First-principles data

crystal, space group, case, method, remark, electron band mass [m_e], observed
rhombohedral YbOCl, R3̄m, "-3% uniaxial strain along [11-20], other dimensions held", MS1, -, 1.19, -
trigonal LaHBrI, P3m1, -, r2SCAN+D3(BJ), -, 1.70, -
orthorhombic C₄H₁₀N₂O₄, Pccn, +2% biaxial strain in the (010) plane, r2SCAN+D3(BJ)-ATM, -, 2.86, -
orthorhombic ordered Hf₀.₂₅Ti₀.₇₅O₂, Immm, -0.8% uniaxial strain along [100], r2SCAN+D3(BJ)-ATM, doubtful, 1.08, -
Mg2AgAlS4, Aem2, -, DFT-LDA, -, 0.22, -
MgMo5Te8, F-43m, -, r2SCAN meta-GGA, doubtful: the gap is so narrow that the bands may be inverted, 1.42, -
monoclinic BaHfAsPO₈, Cm, +0.8% biaxial strain in the (100) plane, DFT (PBEsol), doubtful, 1.55, -
trigonal ordered In₀.₂₅Ga₀.₇₅P, P3m1, -3% biaxial strain in the (10-10) plane, DFT-LDA, -, 0.18, -
PbSnS2, Amm2, -, HISS, -, 0.21, -
C10H8N6, P21, at 1 GPa, rVV10, -, 5.87, -
orthorhombic lead oxide Pb₃O₄, Pbam, at 9 GPa, DFT-LDA, -, 0.45, -
tetragonal InB₄N₅, I4̄, -, MS-PBEl, -, 0.61, -
rhombohedral Al4C3, R-3m, -, r2SCAN meta-GGA, -, 0.35, -
orthorhombic Sn₂ZnS₂Se, Cmc2₁, -, r2SCAN meta-GGA, -, 0.76, -
rhombohedral lutetium aluminum hydride LuAlH₆, R3̄m, at 6 GPa, DFT (PBEsol), doubtful, 0.28, -
wurtzite ZnTe, P63mc, +2% uniaxial strain along [11-20], HSE06 hybrid DFT, -, 0.11, unstrained ZnTe (F-43m): electron mass 0.12 m_e (weighted average over directions)
triclinic C₃₀H₂₀OS, P1̄, -, DFT-LDA, -, 2.35, -
triclinic C₁₀H₈Br₂Cl₂N₂Pt, P1̄, -, rVV10, -, 2.93, -
Cs2YScSe4, P-3m1, on the lattice of Cs2YScS4, vdW-DF3-opt2, -, 0.48, -
Pb3H4Br2, P-3m1, -, r2SCAN meta-GGA, -, 0.75, -
K3SbO4, Imm2, -, r2SCAN meta-GGA, -, 0.51, -
N-Nb₂O₅, -, -1.2% biaxial strain in the (001) plane, r2SCAN+rVV10, -, 0.71, unstrained Nb2O5 (phase not stated): electron mass 3 m_e (density-of-states)
monoclinic Ti₄PdPtNi₂Si₄, Pm, on the lattice of Hf4PdPtNi2Si4, HSE06 hybrid DFT, -, 1.00, -
orthorhombic CClN, Imm2, -, rVV10, doubtful, 1.08, -
monoclinic C₁₂H₁₂S₄, P2₁/c, at 4 GPa, SCAN, -, 5.47, -
triclinic C₅H₁₀N₁₀O₂, P1̄, at 1 GPa, HSE06+D3, doubtful, 5.17, -
orthorhombic C₂N₂Te, Cmce, at 1.5 GPa, HLE16, -, 0.98, -
monoclinic CuAgSbO₃, Pc, -, DFT (PBEsol), -, 1.68, -
rhombohedral indium gallium zinc oxide InGaZnO₄, R3m, "+1.5% biaxial strain in the (10-10) plane, other dimensions held", r2SCAN meta-GGA, -, 0.21, unstrained InGaZnO4 (amorphous): electron mass 0.34 m_e
monoclinic indium tin sulfide InSnS₃, C2/m, -, vdW-DF-cx, -, 0.27, -
trigonal silver scandium selenide AgScSe₂, P3m1, -, DFT (PBEsol), -, 0.77, -
orthorhombic IrPO₂F₆, Cmmm, -, r2SCAN+D3(BJ), -, 2.56, -